First-principles data

Compound & Symmetry & Functional & Remark & Mixing enthalpy with respect to F-43m ScAuSn and F-43m ScAuGe [meV/atom] \\
\hline
cubic Sn$_{3}$Au$_{4}$Sc$_{4}$Ge & P-43m & DFT-HSE06 & doubtful: it includes the strain energy of another functional's geometry & 10.83 \\